Computed values

SrTiO₃–BaTiO₃ perovskite superlattice with (001) orientation, 2 and 2 cation planes in turn, stress-free, space group Cm, pseudocubic axes a ≤ b | DFT-LDA (remark: not checked against measurements; its symmetry isn't settled) | lattice parameter a: 3.902 angstrom | b-axis lattice constant: 3.902 angstrom | unit-cell edge length c: 3.903 angstrom | formula unit volume V_fu: 59.41 Å³ | mean metal–anion–metal bridging angle between octahedra: 175.6 deg
AlHMe2 adsorbed on bare Ru(0001), undissociated, 0.99 molecules/nm² | r2SCAN+rVV10 (remark: at best metastable, as a reacted form is lower in r2SCAN+rVV10) | net atoms-in-molecules (Bader) charge on the adsorbate: 0.43 e | ΔΦ: -0.84 eV
polar orthorhombic (Pca21) ZrO2 with Gd on 6.25% of the cation sites and F on 3.12% of the anion sites, stress-free, one quasi-random Zr30Gd2O62F2 cell | r2SCAN+rVV10 | average Born effective charge of Gd: 4.07 e | average Born effective charge of Zr: 5.34 e | average Born effective charge of O: -2.67 e | average Born effective charge of F: -1.56 e
rearranged form of bare monoclinic HfO2(001), after adsorbing 11.4 HF per nm², removal of one surface atom as H2O(g), 1.05 nm² cell | RPBE//r2SCAN+rVV10 (remark: not checked against measurements; a rebuilt layer, which a real surface needn't reach; an upper bound) | E_removal (easiest site found, any ligands from the surface): 0.12 eV